First-principles data

According to DFT (PBEsol), ordered CdSe0.2Te0.8 (space group R3m, no. 160) (-2.4% biaxial strain in the (0001) plane) has a total energy per atom referenced to zero strain of 9.562 meV per atom and an average in-plane normal stress (+ tensile, − compressive) of -1.857 GPa.

According to rigid-ion Morse (force field), Ge3SiO8 (space group P2/m) (+0.8% uniaxial strain along [001]) has a total energy per atom referenced to zero strain of 0.646 meV per atom and a longitudinal stress in uniaxial tension (+) or compression (−) of 2.780 GPa.

At the rigid-ion Morse (force field) level, monoclinic ZrO2 (space group P2_1/c, no. 14) (-0.75% biaxial strain in the (001) plane) shows a total energy per atom referenced to zero strain of 2.253 meV per atom and an average in-plane normal stress (+ tensile, − compressive) of -4.066 GPa.

According to DFT (PBEsol), In5Al2P2As5 (space group R3m) (-1% uniaxial strain along [0001]) has a total energy per atom referenced to zero strain of 0.848 meV per atom and a longitudinal stress in uniaxial tension (+) or compression (−) of -1.037 GPa.

At the SevenNet-0 (machine-learned potential) level, NiFe (space group Fmmm) (-2% uniaxial strain along [100]) shows a total energy per atom referenced to zero strain of 1.789 meV per atom and a longitudinal stress in uniaxial tension (+) or compression (−) of -2.482 GPa.

At the DFT (PBEsol) level, ordered InTe0.5S0.5 (space group Fmmm, no. 69) (-0.5% biaxial strain in the (001) plane) shows a total energy per atom referenced to zero strain of 0.308 meV per atom and an average in-plane normal stress (+ tensile, − compressive) of -0.330 GPa.

At the PET-OMat-S (machine-learned potential) level, ZrSi3O8 (space group C2) (+4.5% shear strain between [010] and [100]) shows a total energy per atom referenced to zero strain of 3.237 meV per atom and a shear stress σs of 1.195 GPa.

According to MACE-MPA-0+D3(BJ) (machine-learned potential), ordered W0.5Mo0.5S2 (space group R3m, no. 160) (-1.2% biaxial strain in the (0001) plane) has a total energy per atom referenced to zero strain of 5.848 meV per atom and an average in-plane normal stress (+ tensile, − compressive) of -4.557 GPa.

According to bond-order (force field), ZnTe (+2% biaxial strain in the (001) plane, other dimensions held) has a total energy per atom referenced to zero strain of 7.895 meV per atom and an average in-plane normal stress (+ tensile, − compressive) of 2.150 GPa.

At the MACE-MPA-0 (machine-learned potential) level, SnTi2Sr3O9 (space group P4/mmm, no. 123) (-2.4% uniaxial strain along [100]) shows a total energy per atom referenced to zero strain of 6.335 meV per atom and a longitudinal stress in uniaxial tension (+) or compression (−) of -6.838 GPa.

At the DFT-LDA level, ScIn3O6 (space group R3) (+2% uniaxial strain along [11-20]) shows a total energy per atom referenced to zero strain of 2.925 meV per atom and a longitudinal stress in uniaxial tension (+) or compression (−) of 4.061 GPa.

According to GFN1-xTB (tight binding), ordered PbSe0.75Te0.25 (space group C2/m, no. 12) (+0.75% biaxial strain in the (100) plane) has a total energy per atom referenced to zero strain of 0.790 meV per atom and an average in-plane normal stress (+ tensile, − compressive) of 0.621 GPa.

At the PET-OMAD-S (machine-learned potential) level, Bi2Sn4Cu5Au (space group Cm, no. 8) (-2.25% biaxial strain in the (001) plane) shows a total energy per atom referenced to zero strain of 8.375 meV per atom and an average in-plane normal stress (+ tensile, − compressive) of -3.036 GPa.

At the MACE-MPA-0 (machine-learned potential) level, beta-FeB (+1.2% biaxial strain in the (100) plane) shows a total energy per atom referenced to zero strain of 3.403 meV per atom and an average in-plane normal stress (+ tensile, − compressive) of 5.714 GPa.

According to PET-OMat-S (machine-learned potential), Ca3AsSb (space group Pm-3m) (-1.2% uniaxial strain along [110]) has a total energy per atom referenced to zero strain of 0.636 meV per atom and a longitudinal stress in uniaxial tension (+) or compression (−) of -0.519 GPa.

According to r2SCAN meta-GGA, ordered Sn0.125Si0.375Ge0.5 (space group Pmm2, no. 25) (-4.5% biaxial strain in the (001) plane) has a total energy per atom referenced to zero strain of 46.64 meV per atom and an average in-plane normal stress (+ tensile, − compressive) of -7.386 GPa.

At the SevenNet-0+D3(BJ) (machine-learned potential) level, TiZrHf2S8 (space group P2/m, no. 10) (-3% biaxial strain in the (001) plane, other dimensions held) shows a total energy per atom referenced to zero strain of 21.03 meV per atom and an average in-plane normal stress (+ tensile, − compressive) of -5.729 GPa.

At the spline MEAM (force field) level, open-framework Si (Si24) (space group Cmcm) (-1.5% biaxial strain in the (100) plane) shows a total energy per atom referenced to zero strain of 7.240 meV per atom and an average in-plane normal stress (+ tensile, − compressive) of -3.710 GPa.

According to PET-MAD-S 1.6 (machine-learned potential), ordered CdS0.75Te0.25 (space group P3m1, no. 156) (-1.2% biaxial strain in the (0001) plane) has a total energy per atom referenced to zero strain of 2.088 meV per atom and an average in-plane normal stress (+ tensile, − compressive) of -1.026 GPa.

According to GFN1-xTB (tight binding), Bi2Te3 (space group R-3m, no. 166) (-1% biaxial strain in the (0001) plane) has a total energy per atom referenced to zero strain of 0.800 meV per atom and an average in-plane normal stress (+ tensile, − compressive) of -0.424 GPa.

According to GFN1-xTB (tight binding), BN (space group P-6m2, no. 187) (-1% biaxial strain in the (0001) plane) has a total energy per atom referenced to zero strain of 6.399 meV per atom and an average in-plane normal stress (+ tensile, − compressive) of -11.33 GPa.

According to PBE+D3(BJ), LuLaO3 (space group P3m1, no. 156) (+1.5% biaxial strain in the (0001) plane) has a total energy per atom referenced to zero strain of 5.169 meV per atom and an average in-plane normal stress (+ tensile, − compressive) of 3.726 GPa.

At the GFN1-xTB (tight binding) level, Al3Ga2InP6 (space group Pm, no. 6) (+1.5% biaxial strain in the (010) plane, other dimensions held) shows a total energy per atom referenced to zero strain of 5.033 meV per atom and an average in-plane normal stress (+ tensile, − compressive) of 2.328 GPa.

At the DFT-LDA level, AlScYN3 (space group Imm2, no. 44) (+2.4% uniaxial strain along [001]) shows a total energy per atom referenced to zero strain of 7.295 meV per atom and a longitudinal stress in uniaxial tension (+) or compression (−) of 8.650 GPa.